First-principles data

Ru2Al3 in I4/mmm, #139, vacancy-mediated migration of antimony, from substitutional Sb on the Ru sublattice plus an Ru vacancy, the most stable pair having Sb on an Al site | optB86b-vdW on r²SCAN geometries (remark: not checked against measurements; an upper bound; activation energies built on it missed their lab check) | migration barrier (within the (001) plane): 3.69 eV | top of the highest hop in which the guest moves (above the lowest guest-vacancy pair): 2.58 eV
diffusion of the pair of substitutional Mg and a vacancy on Al sites in bulk CsCl-type IrAl | DFT (r2SCAN) (remark: not checked against measurements) | migration barrier: 2.88 eV
Ti2AlC in P63/mmc, Be migration by the vacancy mechanism, on Al's site, paired with a vacancy of Al | RPBE on r²SCAN geometries (remark: not checked against measurements; activation energies built on it missed their lab check) | migration barrier (within the (001) plane): 0.83 eV | top of the highest hop in which the guest moves (above the lowest guest-vacancy pair): 0.57 eV
alpha-quartz GeO2 in P3121, Ar migration by the interstitial mechanism, path: the lowest for long-range travel along one line, charge 0 | hybrid DFT (HSE06) (remark: not checked against measurements) | migration barrier: 0.18 eV | migration volume (positive if pressure raises the barrier): 2.2 Å³ | slope of the migration barrier with tensile biaxial strain in the (001) plane: -15 meV/% | slope of the migration barrier with tensile strain under uniaxial stress along [100] (minimum over orientations): -69 meV/% | slope of the migration barrier with tensile strain under uniaxial stress along [100] (maximum over orientations): 26 meV/%
cobalt disilicide (CoSi2) in Fm-3m, #225, vacancy-mediated migration of zinc, occupying the Si lattice site, associated with a missing Si atom | DFT (r2SCAN) (remark: not checked against measurements; a structure wasn't relaxed in its final electronic state; an upper bound; activation energies built on it missed their lab check) | migration barrier (in all three dimensions): 1.41 eV | top of the highest hop in which the guest moves (above the lowest guest-vacancy pair): 0.90 eV
TaN in P-62m, Be migration by the vacancy mechanism, on Ta's site, paired with a vacancy of Ta | DFT (r2SCAN) (remark: not checked against measurements; activation energies built on it missed their lab check) | migration barrier (along [001]): 4.74 eV | upper bound on the migration barrier (in all three dimensions): 4.76 eV | top of the highest hop in which the guest moves (above the lowest guest-vacancy pair): 2.67 eV
zinc-blende AlAs in F-43m, Ca migration by the interstitial mechanism, path: the lowest for long-range travel, charge +2 | DFT (r2SCAN) (remark: not checked against measurements) | migration barrier: 1.50 eV | migration volume (positive if pressure raises the barrier): 7.1 Å³ | slope of the migration barrier with tensile biaxial strain in the (001) plane: -35 meV/% | slope of the migration barrier with tensile strain under uniaxial stress along [110] (minimum over orientations): -65 meV/% | slope of the migration barrier with tensile strain under uniaxial stress along [110] (maximum over orientations): 31 meV/%
diffusion of the pair of substitutional Mo and a vacancy on Al sites in bulk θ-CuAl2 | DFT-PBEsol (remark: not checked against measurements) | migration barrier: 1.31 eV
OsAl in Pm-3m, Hf migration by the vacancy mechanism, on Al's site, paired with a vacancy of Al | PBEsol on r²SCAN geometries (remark: not checked against measurements; activation energies built on it missed their lab check) | migration barrier (in all three dimensions): 4.27 eV | top of the highest hop in which the guest moves (above the lowest guest-vacancy pair): 4.27 eV
zirconium disilicide (ZrSi2) in Cmcm, #63, titanium hopping between interstitial positions, axis convention c < a < b | DFT (r2SCAN) (remark: not checked against measurements) | migration barrier (along [100]): 1.91 eV | migration barrier (within the (010) plane): 2.05 eV | upper bound on the migration barrier (in all three dimensions): 4.54 eV | solution energy at the highest saddle (against bulk Ti): 3.49 eV
Ni2Al3 in P-3m1, #164, vacancy-mediated migration of lithium, occupying the Al lattice site, associated with a missing Al atom | DFT (r2SCAN) (remark: not checked against measurements; an upper bound; activation energies built on it missed their lab check) | migration barrier (within the (001) plane): 0.97 eV | upper bound on the migration barrier (in all three dimensions): 1.27 eV | top of the highest hop in which the guest moves (above the lowest guest-vacancy pair): 0.23 eV
tungsten (W) in Pm-3n, #223, vacancy-mediated migration of osmium, occupying the W lattice site, associated with a missing W atom | optB86b-vdW on r²SCAN geometries (remark: not checked against measurements) | migration barrier (in all three dimensions): 3.35 eV | top of the highest hop in which the guest moves (above the lowest guest-vacancy pair): 3.35 eV | solute-vacancy binding energy (positive if they attract): 0.20 eV
hafnium diboride (HfB2) in P6/mmm, #191, vacancy-mediated migration of lithium, occupying the Hf lattice site, associated with a missing Hf atom | RPBE on r²SCAN geometries (remark: not checked against measurements; activation energies built on it missed their lab check) | migration barrier (within the (001) plane): 4.72 eV | upper bound on the migration barrier (in all three dimensions): 8.42 eV | top of the highest hop in which the guest moves (above the lowest guest-vacancy pair): 1.40 eV
titanium disilicide (TiSi2) in Cmcm, #63, vacancy-mediated migration of nickel, substituting for Si, with an Si vacancy partner, cell setting a < c < b | RPBE on r²SCAN geometries (remark: not checked against measurements; activation energies built on it missed their lab check) | migration barrier (within the (010) plane): 1.27 eV | upper bound on the migration barrier (in all three dimensions): 2.24 eV | top of the highest hop in which the guest moves (above the lowest guest-vacancy pair): 1.27 eV
zirconium silicate (ZrSiO4) in I41/amd, #141, diffusion of oxygen-site sulfur via oxygen vacancies, path: the lowest for long-range travel, charge +2 | hybrid DFT (HSE06) (remark: not checked against measurements) | migration barrier: 2.54 eV | migration volume (positive if pressure raises the barrier): 5.2 Å³ | slope of the migration barrier with tensile biaxial strain in the (001) plane: -27 meV/% | slope of the migration barrier with tensile strain under uniaxial stress along [100] (minimum over orientations): -149 meV/% | slope of the migration barrier with tensile strain under uniaxial stress along [100] (maximum over orientations): 123 meV/%
tantalum carbide (TaC) in Fm-3m, #225, vacancy-mediated migration of cadmium, occupying the C lattice site, associated with a missing C atom | PBEsol on r²SCAN geometries (remark: not checked against measurements; activation energies built on it missed their lab check) | migration barrier (in all three dimensions): 3.16 eV | top of the highest hop in which the guest moves (above the lowest guest-vacancy pair): 3.07 eV